Simulation summary

compound	case	theory	remark	energy to detach one atom as an isolated adatom [eV]
ZnO(10-10)-supported Ni_5 (clean surface, wurtzite phase)	lowest form found, unreacted with the surface	r2SCAN+rVV10	this method missed its lab check; the intact adatom is only metastable; the program warned about an electronic state	1.43
Ta_6 cluster on the clean ZrN(100) surface	lowest form found, unreacted with the surface	r2SCAN+rVV10	this method missed its lab check; a larger cell may hold a lower, longer shape; the program warned about an electronic state	2.56
a 6-atom Bi cluster on bare InP(110)	lowest form found, unreacted with the surface	DFT (PBEsol)	the same calculation in r2SCAN+rVV10 missed its lab check; may include a change of the surface itself	1.22